First-principles data

Within r2SCAN+rVV10, CuAlS$_2$(110) on a CuAlTe$_2$(110) substrate is found to have a work of separation W$_{sep}$ of 0.396 J m-2, a shortest distance across the interface of 2.27 Å and a dipole-induced potential shift at the interface of 0.407 eV.
Within r2SCAN+rVV10, ZrSe$_3$(001) on a CaMnO$_3$(001) substrate is found to have a work of separation W$_{sep}$ of 0.433 J m-2, a shortest distance across the interface of 3.27 Å and a dipole-induced potential shift at the interface of -0.285 eV.
a CaCd$_2$As$_2$(0001)/PbSe(111) heterostructure was studied in r2SCAN+rVV10 with HSE06 band edges, where its VBO (film relative to the substrate) equals 0.402 eV and its CBO (film relative to the substrate) equals 0.997 eV.
a Bi(0001) coating on baddeleyite-type ZrO$_2$(001) was studied in r2SCAN+rVV10 (remark: this method failed a lab check: a work of adhesion's change between two substrates), where its work of separation W$_{sep}$ equals 0.430 J m-2, its interfacial work of adhesion (bounded above by 2γ of the metal) equals 0.432 J m-2 and its contact angle equals 67.2 degrees.